## trigonal Na3BrCl2 (10-13) (P-3m1)
DFT (r2SCAN) results
surface energy per unit area: 0.26 J m⁻²

## orthorhombic LiLa4CuO8 (Cmmm)
hybrid DFT (HSE06) results
calculated minimum direct band gap: 2.76 eV
calculated Eg^SOC: 2.63 eV

## rhombohedral Sr5Al9 (R-3m)
DFT (r2SCAN) results
bulk modulus: 46 GPa

## hexagonal Y6MnBi2 (P-62m)
DFT (r2SCAN) results
maximum on-site magnetic moment: 3.93 μB
saturation magnetization: 0.06 T
modulus of the electron spin polarization P(EF): 28 %
min(E_non-FM) − EFM: 122 meV per magnetic atom